Calculated properties

Ca3Mg6Sb2PAs3 in P31m by LDA => CBM effective mass 0.33 m_e
BeZnTeS in Cm by PBEsol => CBM effective mass 0.39 m_e
PoHgSe2 in #12, two-dimensional crystal, 1 monolayer by revTPSS => CBM effective mass 0.32 m_e
BaPbZr2O6 in #146 by r²SCAN+rVV10 => CBM effective mass 1.29 m_e
Zn3SeTe2 in Cc by LDA => CBM effective mass 0.07 m_e
Mg4Cd3Hg3S2Se8 in Pm by TASK => CBM effective mass 0.17 m_e
Y6C3Br4Cl2 in #2 by r²SCAN+D3(BJ) (remark: doubtful) => CBM effective mass 0.55 m_e
NaBaSrO6I in #216 by r²SCAN => CBM effective mass 0.50 m_e
CsKTi2O12I2 in C2 by r²SCAN => CBM effective mass 0.88 m_e
La2In2Zn2TeSe5 in #6 by AM05 => CBM effective mass 0.33 m_e
Hf4PdPtNi2Si4 in #6 by PBEsol => CBM effective mass 0.81 m_e
AlPS4 in #12, two-dimensional crystal, thickness of 3 layers by BLYP+D3 => CBM effective mass 0.45 m_e